At the ωB97M-V//r2SCAN+rVV10 level, HCOOH adsorbed on Cl-terminated Si(111), with one Cl on each top Si atom (coverage 0.87 per nm², intact) (remark: not checked against measurements) shows an adsorption energy (negative if bound) of -0.22 eV.
At the r2SCAN on HSE06 geometries level, the carbon-yttrium pair (CN–YAl) in wurtzite aluminium nitride (charge 0, spin 1/2, about C3v symmetry, nucleus: Y with 4 N at 2.16 to 2.98 Å and 1 C at 2.22 Å, part of the defect, 2.22 Å from the atom with the most spin) shows a ∫(ρ↑ − ρ↓) dV over the atom's Voronoi cell of 0.105 electrons.
At the HSE06 level, the phosphorus-phosphorus pair (PGe–PGe) in diamond-cubic germanium in Fd-3m (net spin 1 μB at charge +1 and 0 μB at charge 0) (remark: the pair isn't bound at some charges; such values missed their lab check) shows a lattice relaxation energy in charge state +1, starting from the relaxed structure of charge state 0 of 0.18 eV, a Huang–Rhys factor S for relaxation in charge state +1 from the geometry of charge state 0 of 12, a ħω_eff, charge state q = +1, along the +1/0 configuration coordinate of 14 meV, a lattice relaxation energy in charge state 0, starting from the relaxed structure of charge state +1 of 0.18 eV, a Huang–Rhys factor S for relaxation in charge state 0 from the geometry of charge state +1 of 12 and a ħω_eff, charge state q = 0, along the +1/0 configuration coordinate of 15 meV.
According to HSE06, F on O's site next to a vacancy of Ga in β-Ga2O3 in C2/m (on the Ga site with 4 O neighbours at a mean 1.84 Å and the O site with 3 Ga neighbours at a mean 1.91 Å, net spin 1 μB at charge -1 and 0 μB at charge -2, in a metastable form at charge -1) (remark: the carrier changes its orbital on the way; the host also self-traps holes; from an extrapolated curve; such barriers missed their lab check, and real ones can be far lower) has a ΔEb for hole capture, q = -2 (classical, from potential energy curves along the configuration coordinate) of 0.04 eV.
At the r2SCAN on r2SCAN+rVV10 geometries level, a surface O atom (bonded to 2 Hf, and to Cl of the adsorbate; 0.1 Å above the adsorbate-free surface's top heavy atom) beside intact adsorbed Cl2 on bare (001) surface of monoclinic HfO2 (coverage 0.95 per nm²) (remark: the surface is metastable, as it has a lower form; partly dissociated, with a bond stretched by over 18%; at best metastable, as a reacted form is lower; a bond of the surface opens) shows a net Bader charge of the oxygen atom in the ground state of -1.01 e and a q_Bader(O) with the core hole (hole charge included) of -0.67 e.
According to HSE06, interstitial H near the HfO2/Ge(001) interface (0.2 Å into the amorphous HfO2 from interface 1, the upper (001) face of Ge against HfO2, bonded to 1 O at charge +1, bonded to 1 O at charge -1) (remark: one site in one model; one charge is only metastable; includes a wider rearrangement of the stack; the H stays a proton, with its electrons on the stack's own atoms; not converged with the cell's size; this method missed its lab check) has a thermodynamic transition level ε(+1/0) relative to the Ge valence band maximum of 0.97 eV, an E_CBM(Ge) − ε(+1/0) of -0.30 eV, a thermodynamic transition level ε(+1/0) relative to the valence band maximum of amorphous HfO2 of 2.86 eV, an E_CBM(a-HfO2) − ε(+1/0) of 2.70 eV, a thermodynamic transition level ε(+1/-1) relative to the Ge valence band maximum of 0.69 eV and an E_CBM(Ge) − ε(+1/-1) of -0.02 eV.
According to PBEsol, the band of the antisymmetric O-C stretch of CH bonded to two O (mixed with the bend of CH bonded to two O; one mode per cell) at the reacting site after the step O-Ru(C5H5)* + HCOOH → O-Ru(O2CH)* + CpH (earlier: RuCp2 binds at O-H and loses Cp as CpH) on α-cristobalite SiO2(101) with 4.9 single silanols per nm² (1.6 nm² cell) (remark: the product may have lower forms) has a bond length averaged over the stretching bonds of 1.273 Å.
At the HSE06 on r2SCAN geometries level, an In atom (bonded to 6 O; 3.73 Å from the defect) at interstitial H (charge +1; as a hydroxyl; nearest metals Ga at 2.4 Å, In at 2.5 Å, Zn at 2.6 Å, Zn at 2.7 Å and In at 3.2 Å) in a-In–Ga–Zn–O with cation ratio In:Ga:Zn = 2:1:3 (remark: such values missed their lab check, which had only other elements; a learned potential made the glass; includes a lasting rearrangement of the glass) shows a C_Q (e²qQ/h) of ¹¹⁵In of 116 MHz.
At the r2SCAN+rVV10 with HSE06 band edges level, interstitial Pt in AlSb in F-43m (remark: a lower state may be missing; such peaks were too low in GaN) shows a PL peak position for radiative hole capture by the -2 charge state of 1.24 eV.
At the PBEsol level, Ca/Zr co-substituted wurtzite GaN with cation-site fractions of 16.7% Ca and 16.7% Zr ((0001) film at -2% biaxial strain, one quasi-random Ga32Ca8Zr8N48 cell, single domain) (remark: the same calculation in r2SCAN+rVV10 missed its lab check) shows a substrate-clamped piezoelectric constant d33,f in the out-of-plane direction of 3.63 pm/V.
According to BEEF-vdW on rescaled rev-vdW-DF2 geometries, a single Pt impurity on a subsurface Ni site 5.2 Å deep in ferromagnetic Ni(100) (remark: the same calculation in rev-vdW-DF2 missed its lab check on pure metals) has a Pt-for-Ni substitutional energy E_subst (reference states: pure solid Pt, pure ferromagnetic solid Ni) of -0.13 eV.
At the TASK on r2SCAN geometries level, hexagonal SiC (4H, P6₃mc) containing 3.8×10²⁰ In atoms/cm³ in place of 0.781% of the C atoms (periodic array of neutral dopants, site beside 4 Si (hexagonal), at the undoped r2SCAN lattice, site symmetry 3m, no spin-orbit coupling) (remark: not checked against measurements; another form is close in energy, and other methods may prefer it) shows an In-projected weight of the conduction-band edge of 2.1 % and a CB edge exchange splitting (minority spin minus majority spin) of 0.008 eV.
At the LAK ΔSCF on r2SCAN geometries level, the O atom (of those within 4 Å) whose 1s level changes most at an O vacancy holding one H (charge +1) in a-In–Ga–Zn–O with cation ratio In:Ga:Zn = 5:1:3 (remark: not checked against measurements; a learned potential made the glass; some sites aren't minima in HSE06; some sites include a lasting rearrangement of the glass) shows a 1σ spread of the O 1s core-level binding-energy shift over 18 sites of 0.38 eV.
According to r²SCAN, a Ga atom (with a share of the trapped electrons; neighbours O at 1.91, 1.93 and 1.94 Å; nearest metal Ga at 2.45 Å; 1.86 Å from the defect) at an O vacancy (charge 0; the missing O was bonded to 3 Ga; nearest metals Ga at 1.4 Å, Ga at 1.9 Å, Ga at 2.3 Å, In at 3.4 Å and Ga at 3.7 Å) in amorphous In-Ga oxide (In:Ga = 1:1) (remark: not checked against measurements; a learned potential made the glass; with the core hole its sign may differ) has an initial-state contribution to the Ga 1s binding energy shift from the average over Ga atoms in the defect-free film of -0.06 eV and a defect-induced initial-state shift in the Ga 1s binding energy of the same atom of -0.44 eV.
At the r²SCAN level, Si-site Mg at the coincidence heterointerface of CoSi2(111) (Si termination) with Si3N4(0001) (β phase) (most stable site, one solute atom per 0.49 nm², matched at 4:1 surface cells, rotated by 0°, Si3N4 strained by -1.2% and -1.2%) (remark: an idealized interface, with no sites tried inside the Si3N4) shows a closest Mg-N separation at the solute atom of 1.93 Å, a closest Mg-Co separation at the solute atom of 2.41 Å, a closest Mg-Si separation at the solute atom of 2.59 Å, a Bader charge of the Mg solute of 1.62 e and a volume of the Voronoi polyhedron around the Mg solute of 15.4 Å^3.
According to r2SCAN+rVV10, the etch step (*N)2Si(OH)2 + H2O(g) + H2O(g) → (*N)Si(OH)3 + *NH + H2O(g) (H2O breaking the Si-N back bond, with a second H2O as the proton's relay; once the site has reacted with 1 H2O) on β-Si3N4(10-10) with 4.5 NH2 and 4.5 NH per nm² (1.32 nm² cell) has an interatomic distance between the newly bonded Si and O atoms in the product of 1.64 Å and an interatomic distance between the newly bonded N and H atoms in the product of 1.01 Å.